Simulation summary

Sc5Al2 (space group R-3m) was studied in r2SCAN, where its reflectivity at 450 nm equals 52 %, its reflectivity at 550 nm equals 55 %, its reflectivity at 633 nm equals 55 % and its reflectivity at 650 nm equals 53 %.

Within r2SCAN, Ba2Zn4In3Al (space group P-4m2) is found to have a reflectivity at 450 nm of 57 %, a reflectivity at 550 nm of 55 %, a reflectivity at 633 nm of 55 % and a reflectivity at 650 nm of 54 %.